Computed values

KSbS2 in C2/c | diffusion Monte Carlo on cohesion (with LDA's fixed nodes) | DMC cohesive energy 3.19 eV/atom
chalcopyrite MgSiAs2 in I-42d | diffusion Monte Carlo on cohesion (with LDA's fixed nodes) | DMC cohesive energy 3.399 eV/atom
BaCd2P2 in P-3m1 | diffusion Monte Carlo on cohesion (with LDA's fixed nodes) | DMC cohesive energy 2.93 eV/atom
RbCO$_{2}$F in P2$_{1}$/c | diffusion Monte Carlo on cohesion (with LDA's fixed nodes) | DMC cohesive energy 4.89 eV/atom
MgAl2SiN4 in Pmn21 | diffusion Monte Carlo on cohesion (with LDA's fixed nodes) | DMC cohesive energy 5.59 eV/atom
BaSi$_{6}$N$_{8}$ in Imm2 | diffusion Monte Carlo on cohesion (with LDA's fixed nodes) | DMC cohesive energy 5.90 eV/atom
NaAlPH in P6$_{3}$mc | diffusion Monte Carlo on cohesion (with LDA's fixed nodes) | DMC cohesive energy 3.18 eV/atom
TeBr in C2/m | diffusion Monte Carlo on cohesion (with LDA's fixed nodes) | DMC cohesive energy 2.068 eV/atom
NaAlP in C2/m | diffusion Monte Carlo on cohesion (with LDA's fixed nodes) | DMC cohesive energy 3.24 eV/atom
aluminum rubidium sulfate in P$\bar{3}$ | diffusion Monte Carlo on cohesion (with LDA's fixed nodes) | DMC cohesive energy 4.78 eV/atom
Ca$_{4}$Al$_{2}$Si$_{2}$O$_{11}$ in C2 | diffusion Monte Carlo on cohesion (with LDA's fixed nodes) | DMC cohesive energy 6.19 eV/atom
LiSb$_{3}$O$_{4}$Cl$_{2}$ in Amm2 | diffusion Monte Carlo on cohesion (with LDA's fixed nodes) | DMC cohesive energy 3.81 eV/atom